{"formula": "Ba4S3", "sg": "R-3m", "xc": "r2SCAN+rVV10", "avg. Bader charge (Ba) [e]": 1.25, "avg. Bader charge (S) [e]": -1.50}
{"formula": "Ca2Cu5Al5", "sg": "Pmmm", "xc": "DFT (r2SCAN)", "avg. Bader charge (Ca) [e]": 1.36, "avg. Bader charge (Cu) [e]": -1.24, "avg. Bader charge (Al) [e]": 0.70}
{"formula": "PtSb2", "sg": "Pnnm", "xc": "DFT (r2SCAN)", "avg. Bader charge (Pt) [e]": -0.90, "avg. Bader charge (Sb) [e]": 0.45}
{"formula": "FrBiMnCl6", "sg": "P312", "xc": "r2SCAN+U+rVV10", "avg. Bader charge (Fr) [e]": 0.91, "avg. Bader charge (Bi) [e]": 1.77, "avg. Bader charge (Mn) [e]": 1.46, "avg. Bader charge (Cl) [e]": -0.69}
{"formula": "LaOsGeSi", "sg": "P21/m", "xc": "DFT (r2SCAN)", "avg. Bader charge (La) [e]": 1.51, "avg. Bader charge (Os) [e]": -1.57, "avg. Bader charge (Ge) [e]": -0.69, "avg. Bader charge (Si) [e]": 0.75}
{"formula": "InRbAs2O7", "sg": "P-1", "xc": "DFT (r2SCAN)", "avg. Bader charge (Rb) [e]": 0.90, "avg. Bader charge (In) [e]": 2.10, "avg. Bader charge (As) [e]": 2.83, "avg. Bader charge (O) [e]": -1.24}
{"formula": "MoV7", "sg": "R-3m", "xc": "DFT (r2SCAN)", "avg. Bader charge (V) [e]": 0.14, "avg. Bader charge (Mo) [e]": -1.00}
{"formula": "Al3Au4CuY2", "sg": "P-4m2", "xc": "DFT (r2SCAN)", "avg. Bader charge (Y) [e]": 1.80, "avg. Bader charge (Cu) [e]": -0.03, "avg. Bader charge (Au) [e]": -2.16, "avg. Bader charge (Al) [e]": 1.69}
{"formula": "Zr2TiAu", "sg": "P42/mmc", "xc": "DFT (r2SCAN)", "avg. Bader charge (Zr) [e]": 0.80, "avg. Bader charge (Ti) [e]": 0.79, "avg. Bader charge (Au) [e]": -2.39}
{"formula": "In5Mg", "sg": "Cmmm", "xc": "DFT (r2SCAN)", "avg. Bader charge (Mg) [e]": 1.40, "avg. Bader charge (In) [e]": -0.28}
{"formula": "CaSr2S3", "sg": "P-3m1", "xc": "r2SCAN+rVV10", "avg. Bader charge (Sr) [e]": 1.51, "avg. Bader charge (Ca) [e]": 1.53, "avg. Bader charge (S) [e]": -1.52}
{"formula": "ZnRuMg2", "sg": "Imm2", "xc": "DFT (r2SCAN)", "avg. Bader charge (Mg) [e]": 1.54, "avg. Bader charge (Ru) [e]": -2.26, "avg. Bader charge (Zn) [e]": -0.82}